DFT results

| crystal | space group | system | method | remark | surface energy [J/m²] | experiment |
|---|---|---|---|---|---|---|
| Al2CoMn | P4/mmm, tetragonal | (110) face, thickness t = 5.9 Å | PET-OMat-S (machine-learned potential) | - | 1.9 | - |
| beta-silicon nitride | - | (0001) face, thickness t = 7.3 Å | PET-MAD-S 1.6 (machine-learned potential) | - | 3.0 | Si3N4 (phase not stated): mean surface energy = 1.8 J/m² (powder, clean, not oxidised) |
| Co2GeSi | P21 | (001) surface, 13.7 Å film | PET-OMat-S (machine-learned potential) | - | 1.7 | - |
| NbWMo | Fmm2 | (010) surface, 6.7 Å film | PBE | doubtful: it includes the strain energy of another functional's geometry | 2.9 | - |
| rock-salt RbF | Fm-3m | (001) surface, 11.5 Å film | PBEsol | doubtful: it includes the strain energy of another functional's geometry | 0.2 | - |
| chalcopyrite zinc germanium arsenide | - | (110) face, thickness t = 10.2 Å | PBE | - | 0.6 | - |
| HgY | Pm-3m, cubic | (110) face, thickness t = 13.0 Å | r2SCAN | - | 1.0 | - |
| ordered InBr0.5I0.5 | Amm2, orthorhombic | (110) face, thickness t = 9.8 Å | r2SCAN | doubtful: it includes the strain energy of another functional's geometry | 0.1 | - |
| clinopyroxene magnesium metagermanate | C2/c, monoclinic | (001) face, thickness t = 10.2 Å | rigid-ion Morse (force field) | - | 1.4 | - |
| Al2CuMg | Cmcm, orthorhombic | (001) face, thickness t = 10.7 Å | PW91 | doubtful: it includes the strain energy of another functional's geometry | 1.4 | - |
| vanadium(II) fluoride (VF2) | P4_2/mnm, tetragonal | (001) face, thickness t = 6.5 Å | PBEsol | - | 1.1 | - |
| InN3ScY | Imm2, orthorhombic | (100) face, thickness t = 10.0 Å | PET-OMat-S (machine-learned potential) | - | 2.0 | - |